{"formula": "Co3Ni5Si8", "sg": "Pm", "case": "-1% uniaxial strain along [001]", "xc": "DFT-PBE", "N(E) within ~0.4 eV of EF [states/eV per atom]": 0.327, "elastic strain energy [meV atom⁻¹]": 0.454, "applied uniaxial stress (σ > 0 for tension) [GPa]": -0.934}
{"formula": "AlZrTaC3", "sg": "C2/c", "xc": "DFT-PBEsol", "N(E) within ~0.4 eV of EF [states/eV per atom]": 0.207}
{"formula": "TiV3O8", "sg": "Pmm2", "xc": "PW91", "remark": "doubtful: the cells may differ in a second way, such as a distortion that only some of them made, so their differences needn't come from the stated change", "N(E) within ~0.4 eV of EF [states/eV per atom]": 0.449, "spin polarization around the Fermi energy [%]": 75.42}
{"formula": "Mo3ReS4Se4", "sg": "P3m1", "case": "(0001)-plane biaxial strain: +1%", "xc": "r2SCAN+rVV10", "remark": "doubtful", "N(E) within ~0.4 eV of EF [states/eV per atom]": 0.277}
{"formula": "Ta8C5", "sg": "R-3m", "xc": "DFT (r2SCAN)", "N(E) within ~0.4 eV of EF [states/eV per atom]": 0.412}
{"formula": "ordered W0.5Mo0.5O2", "sg": "P2_1/c", "case": "lattice parameters set to WVO4 values", "xc": "LAK", "N(E) within ~0.4 eV of EF [states/eV per atom]": 0.451, "spin polarization around the Fermi energy [%]": 12.72, "largest on-site spin moment [Bohr magnetons]": 0.377}
{"formula": "Pb3ZrNb2O9", "sg": "Pm", "xc": "DFT-PBE", "N(E) within ~0.4 eV of EF [states/eV per atom]": 0.302}
{"formula": "MnPdOSe", "sg": "Pm", "case": "on the lattice of CrPdOSe", "xc": "DFT (r2SCAN)", "N(E) within ~0.4 eV of EF [states/eV per atom]": 0.462, "largest on-site spin moment [Bohr magnetons]": 3.497}
{"formula": "LiMnNbO4", "sg": "Imma", "xc": "DFT (r2SCAN)", "remark": "not the ground state", "N(E) within ~0.4 eV of EF [states/eV per atom]": 0.271, "spin polarization around the Fermi energy [%]": 33.87, "largest on-site spin moment [Bohr magnetons]": 4.065}
{"formula": "TiWTaC3", "sg": "C2/c", "xc": "PW91", "N(E) within ~0.4 eV of EF [states/eV per atom]": 0.358}
{"formula": "HfNb2VO8", "sg": "Cmmm", "case": "uniaxial strain ε = +1.6% along [001]", "xc": "optB86b-vdW", "remark": "doubtful: the average over energy may be far from the value at the Fermi level itself, and can even change the other way", "N(E) within ~0.4 eV of EF [states/eV per atom]": 0.412}
{"formula": "GeSSe", "sg": "C2", "xc": "DFT (r2SCAN)", "remark": "doubtful", "N(E) within ~0.4 eV of EF [states/eV per atom]": 0.150}
{"formula": "NbSi7C8", "sg": "P3m1", "xc": "DFT (LDA)", "N(E) within ~0.4 eV of EF [states/eV per atom]": 0.155}
{"formula": "ZnNi2O4", "sg": "Fd-3m", "case": "+2.4% biaxial strain in the (111) plane", "xc": "DFT-PBE", "N(E) within ~0.4 eV of EF [states/eV per atom]": 0.515, "largest on-site spin moment [Bohr magnetons]": 0.934, "elastic strain energy [meV atom⁻¹]": 9.680, "direction-averaged in-plane stress σip (positive for tension) [GPa]": 6.643}
{"formula": "CsTlNb2O7", "sg": "P4/mmm", "case": "at a pressure of 8 GPa", "xc": "DFT-PBE", "N(E) within ~0.4 eV of EF [states/eV per atom]": 0.226}
{"formula": "ordered W0.75Mo0.25Ge0.25Si1.75", "sg": "Imm2", "xc": "DFT (r2SCAN)", "N(E) within ~0.4 eV of EF [states/eV per atom]": 0.108}
{"formula": "CaZnTe2Se8", "sg": "I-4", "case": "at a pressure of 4 GPa", "xc": "DFT-PBEsol", "N(E) within ~0.4 eV of EF [states/eV per atom]": 0.466}
{"formula": "IrNb", "sg": "P4/mmm", "xc": "DFT-PBE", "N(E) within ~0.4 eV of EF [states/eV per atom]": 0.843}
{"formula": "ordered PtNiGe0.75Sn1.25", "sg": "Pm", "xc": "RPBE", "N(E) within ~0.4 eV of EF [states/eV per atom]": 0.438}
{"formula": "EuBi3", "sg": "P4/mmm", "case": "(001)-plane biaxial strain: -1.5%", "xc": "DFT-PBEsol", "N(E) within ~0.4 eV of EF [states/eV per atom]": 1.146, "largest on-site spin moment [Bohr magnetons]": 6.790}
{"formula": "Hf2ZrNbO8", "sg": "Pmm2", "case": "(001)-plane biaxial strain: +1.6%", "xc": "DFT-PBE", "remark": "doubtful", "N(E) within ~0.4 eV of EF [states/eV per atom]": 0.302}
{"formula": "Hf5NbN6", "sg": "C2/m", "case": "(001)-plane biaxial strain: +0.75%", "xc": "DFT-PBE", "N(E) within ~0.4 eV of EF [states/eV per atom]": 0.305, "elastic strain energy [meV atom⁻¹]": 1.911, "direction-averaged in-plane stress σip (positive for tension) [GPa]": 3.616}
{"formula": "NbMo3S8", "sg": "P-6m2", "xc": "PBE+D3(BJ)", "remark": "doubtful", "N(E) within ~0.4 eV of EF [states/eV per atom]": 0.187}
{"formula": "MoReS2Te2", "sg": "Imm2", "xc": "DFT (r2SCAN)", "N(E) within ~0.4 eV of EF [states/eV per atom]": 0.408}
{"formula": "WSTe", "sg": "Pm", "case": "[010] axis strained by -3%, remaining dimensions unchanged", "xc": "r2SCAN+D3(BJ)", "N(E) within ~0.4 eV of EF [states/eV per atom]": 0.256, "elastic strain energy [meV atom⁻¹]": 11.07, "applied uniaxial stress (σ > 0 for tension) [GPa]": -5.301}
{"formula": "21R-silicon carbide", "sg": "R3m", "xc": "DFT (LDA)", "N(E) within ~0.4 eV of EF [states/eV per atom]": 0.184}
{"formula": "Ag2In", "sg": "Pmm2", "xc": "SCAN", "N(E) within ~0.4 eV of EF [states/eV per atom]": 0.288}
{"formula": "MnPt2Ni9", "sg": "P-3m1", "xc": "DFT-PBEsol", "N(E) within ~0.4 eV of EF [states/eV per atom]": 1.328, "spin polarization around the Fermi energy [%]": -34.83, "largest on-site spin moment [Bohr magnetons]": 3.365}
{"formula": "HfVS4", "sg": "C2/m", "case": "non-spin-polarized", "xc": "PBE+D3(BJ)", "remark": "doubtful", "N(E) within ~0.4 eV of EF [states/eV per atom]": 0.574}
{"formula": "W2MoReTe8", "sg": "Pm", "case": "(001)-plane biaxial strain: +1.6%", "xc": "DFT (r2SCAN)", "N(E) within ~0.4 eV of EF [states/eV per atom]": 0.390}
{"formula": "α-tin monoxide", "sg": "P4/nmm", "case": "P4/nmm symmetry prior to optimization", "xc": "DFT (LDA)", "N(E) within ~0.4 eV of EF [states/eV per atom]": 0.055, "shear modulus (VRH average) [GPa]": 28.52, "modulus of elasticity (Hill average) [GPa]": 70.87, "elastic stiffness constant C11 [GPa]": 101.4, "elastic stiffness constant C12 [GPa]": 86.32, "elastic stiffness constant C13 [GPa]": 17.65}
{"formula": "TaNb5N6", "sg": "R32", "case": "at a pressure of 3 GPa", "xc": "DFT-PBEsol", "N(E) within ~0.4 eV of EF [states/eV per atom]": 0.119}